Formula  Symmetry  Theory  Result  measured
β-GaO₂H  Pmn2₁  r²SCAN, on the structure from r²SCAN+D4, of the electrons alone, at long wavelengths  n_r2SCAN 1.911; r2SCAN birefringence 0.022  GaO2H (Pnma): refractive index = 1.827 (at 589 nm)
ReAlB  Cmcm  r²SCAN+rVV10  D_calc 11.18 g/cc; formation energy ΔE_cp relative to the most competing phases 222 meV atom⁻¹; cohesive energy (E_coh) 6.20 eV atom⁻¹; density of states at the Fermi level 0.22 per eV per atom  -
orthorhombic PdSe2  Pbca  r²SCAN+rVV10  D_calc 6.69 g/cc; formation energy ΔE_cp relative to the most competing phases 9 meV atom⁻¹; cohesive energy (E_coh) 3.60 eV atom⁻¹  density = 6.77 g/cm³ (distorted pyrite-type orthorhombic)
NiScLu₂C₄  Immm  PBEsol  ratio of the largest to the smallest principal resistivity 3.91; phonon contribution to the resistivity at T = 300 K along the best-conducting axis 35.02 μΩ·cm; resistivity of a square wire of width 8 nm at 300 K 44.7 μΩ·cm  -
ThPb₂Se₄  I-42d  r²SCAN+rVV10  D_calc 8.58 g/cc; formation energy ΔE_cp relative to the most competing phases 58 meV atom⁻¹; cohesive energy (E_coh) 4.54 eV atom⁻¹  -
BrF₃  Cmc2₁  r²SCAN with independent particles and HSE06's gap, at long wavelengths  IPA birefringence Δn(0) in the static limit 0.490; zero-frequency IPA refractive index n(0) 1.71  -
HgRhSrH  P-6m2  r²SCAN  enthalpy of formation -0.46 eV atom⁻¹  -
SrBaSb  I4/mmm  r²SCAN+rVV10  net magnetic moment μ 0.00 μ_B/atom  -
Sn₄As₃  R-3m  r²SCAN  plasma energy ħω_p (r2SCAN) 4.98 eV; ρ(300 K) for 8 nm × 8 nm wire from r2SCAN 35.2 μΩ·cm; r2SCAN electron-phonon resistivity at 77 K in the Ziman approximation 4.25 μΩ·cm; phonon-limited (1/ρ)(dρ/dT) at T = 300 K from r2SCAN 0.35 % per K; r2SCAN Drude scattering time τ at 300 K 8.9 fs; ratio of the largest to the smallest principal resistivity 2.05  -
PbI₂  Fm-3m  r²SCAN+rVV10  net magnetic moment μ 0.00 μ_B/atom  -
PbAlF5  P21/m  r²SCAN  net magnetic moment μ 0.00 μ_B/atom  -
NbSrO₃F  Cmc2₁  r²SCAN  enthalpy of formation -3.38 eV atom⁻¹  -